Q: What does DFT-r2SCAN give for In4AlP3Sb2 (Imm2, no. 44) (with the lattice vectors of In4AlAs3Sb2)?
A: The bulk modulus B_0 is 44 GPa.

Q: What does DFT-PBEsol give for thortveitite-type dimanganese diphosphate?
A: The highest spin magnetic moment among all atomic sites is 4.510 μB.

Q: What does HSE12s give for Ta2GaC (R-3m)?
A: The volume is 14.3 Å³/atom.

Task: estimate the DFT-PBEsol result for Tl4CdHgSi2Se8 (P-42m, no. 111) (with the lattice vectors of Tl4CdHgSi2Te8).
Answer: CBM effective mass 0.42 m0

Q: What does SevenNet-l3i5+D3(BJ) (machine-learned potential) give for CrVO4-type gallium(III) phosphate (with the lattice vectors of AlPO4)?
A: The Hill-averaged shear modulus G_H is 86.98 GPa, the VRH-averaged elastic modulus E is 220.7 GPa, the ν_VRH is 0.269, the polycrystalline longitudinal sound velocity is 7.655 km/s, the transverse elastic wave velocity in the polycrystal is 4.306 km/s and the Θ_D (elastic) is 668.5 K.

Q: What does HSE12+SOC give for ordered W1.5Mo1.5Ni (P4mm, no. 99)?
A: The density of states within about 0.2 eV of the Fermi energy is 0.547 states/eV per atom.

Q: What does r2SCAN+rVV10 give for HP1-silicon(IV) sulfide?
A: The harmonic mean of the directional hole effective masses is 1.643 m0.

Q: What does DFT-HSE06 give for Ag2CdSnSTe3 (P1)?
A: The mass density is 5.664 g/cm^3 and the mean nearest-neighbor separation is 2.617 angstrom.